compound & space group & case & theory & remark & E$_{form}$ [eV] \\
\hline
CoPt$_{3}$Ge$_{2}$Si$_{2}$ & Pm, #6 & neutral Pt on the Co site, 32-atom supercell, referenced to the pure elements & r2SCAN meta-GGA & doubtful: it includes the strain energy of another functional's geometry & -0.33 \\
LaYNb$_{2}$O$_{8}$ & C2, #5 & neutral vacant O site (site 4 of 4), 24-atom supercell, referenced to the pure elements & DFT (PBEsol) & - & 6.19 \\
ordered GaAs$_{0.8}$Sb$_{0.2}$ & Cm, #8 & neutral vacant As site (site 4 of 4), 30-atom supercell, referenced to the pure elements & PET-OMAD-S (machine-learned potential) & - & 2.80 \\
ZnGeNAs & P3m1, #156 & neutral As on the Ge site, 36-atom supercell, referenced to the pure elements & DFT (PBE) & - & 1.29 \\
KTaO3 & P4/mmm & neutral Ta vacancy, under -1% of biaxial strain in the (001) plane, 30-atom cell, from the pure elements & DFT (PBE) & - & 17.93 \\
rhombohedral antimony(III) selenide & - & neutral Se on the Sb site, Se-rich limit, 35-atom supercell & PBEsol+D3(BJ) & doubtful: it includes the strain energy of another functional's geometry & 1.00 \\
delta-Pd$_{2}$Al$_{3}$ & - & neutral Al on the Pd site, Al-rich limit, 30-atom supercell & PET-MAD-S 1.6 (machine-learned potential) & - & 0.07 \\
IrPtSi$_{2}$ & P2$_{1}$/m, #11 & neutral Ir self-interstitial, 32-atom supercell, referenced to the pure elements & DFT (PBE) & - & 2.39 \\
Ge$_{2}$SiN$_{4}$ & Cc, #9 & neutral vacant Si site, 28-atom supercell, referenced to the pure elements & DFT (PBEsol) & - & 10.40 \\
monoclinic hafnium dioxide & P2$_{1}$/c, #14 & neutral O self-interstitial, Hf-rich limit, 24-atom supercell & r2SCAN meta-GGA & - & 7.43 \\
Cu$_{3}$Al$_{5}$ & Pmm2, #25 & neutral Al on the Cu site (site 1 of 2), Cu-rich limit, 32-atom supercell & PW91 & doubtful: it includes the strain energy of another functional's geometry & 0.49 \\
ordered Ge$_{1.5}$Si$_{1.5}$N$_{4}$ & R3, #146 & neutral vacant N site (next to 2 Ge and 1 Si), 28-atom supercell, referenced to the pure elements & DFT (PBEsol) & doubtful & 3.41 \\
ScGaAlN$_{3}$ & Imm2, #44 & neutral Ga on the Al site, 30-atom supercell, referenced to the pure elements & PET-OMat-S (machine-learned potential) & - & 2.28 \\
ZrTi3O8 & Cmmm & neutral O vacancy (site 2 of 3), 24-atom cell, from the pure elements & DFT (PBEsol) & - & 4.71 \\
B20 ruthenium monosilicide & - & neutral vacant Ru site, Si-rich limit, 32-atom supercell & DFT (PBE) & doubtful: it includes the strain energy of another functional's geometry & 0.09 \\
ScCdInO$_{4}$ & R3m, #160 & neutral Cd self-interstitial, 28-atom supercell, referenced to the pure elements & vdW-DF-C09 & doubtful: it includes the strain energy of another functional's geometry & 3.32 \\
La$_{2}$Y$_{2}$Lu$_{2}$O$_{9}$ & P3m1, #156 & neutral vacant O site (next to 3 La, 3 Lu and 6 O), 45-atom supercell, referenced to the pure elements & r2SCAN meta-GGA & - & 6.66 \\
ordered W$_{0.75}$Mo$_{0.25}$S$_{2}$ & Pmm2, #25 & neutral vacant S site (site 4 of 4), 24-atom supercell, referenced to the pure elements & rev-vdW-DF2 & doubtful: it includes the strain energy of another functional's geometry & 3.43 \\
Ta$_{6}$CN$_{2}$ & P312, #149 & neutral vacant N site (site 1 of 2), 27-atom supercell, referenced to the pure elements & PET-OMAD-S (machine-learned potential) & - & 3.71 \\
Ga4Al2P5As & Pmm2 & neutral Ga-on-P antisite (site 5 of 5), 48-atom cell, from the pure elements & r2SCAN meta-GGA & doubtful: it includes the strain energy of another functional's geometry & 3.35 \\
In7Bi & P-6m2 & neutral In vacancy (site 2 of 3), 24-atom cell, In-rich & PET-OMAD-S (machine-learned potential) & - & 0.35 \\
molybdenum mononitride & P6$_{3}$/mmc, #194 & neutral vacant Mo site (site 2 of 2), in-plane strain: -1% biaxial, plane: (0001), cell size: 32 atoms, μ_Mo at the Mo-rich limit & DFT (PBE) & - & -0.16 \\
InGaAlN$_{3}$ & Cm, #8 & neutral vacant N site (next to 1 Al, 1 Ga and 2 In), 36-atom supercell, referenced to the pure elements & DFT-LDA & doubtful: it includes the strain energy of another functional's geometry & 3.10 \\
Heusler Ni$_{2}$ZnGe & - & neutral vacant Zn site, 32-atom supercell, referenced to the pure elements & PET-OMat-S (machine-learned potential) & - & 0.73 \\